{"compound": "Ca2IrPdP2", "space_group": "Pmc2_1", "method": "r2SCAN", "incompressibility [GPa]": 96}
{"compound": "LaYNi2Si4", "space_group": "Amm2", "method": "r2SCAN", "average atomic basin volume of lanthanum from Bader analysis [Å3]": 20.1, "average atomic basin volume of yttrium from Bader analysis [Å3]": 15.1, "average atomic basin volume of nickel from Bader analysis [Å3]": 14.9, "average atomic basin volume of silicon from Bader analysis [Å3]": 17.9}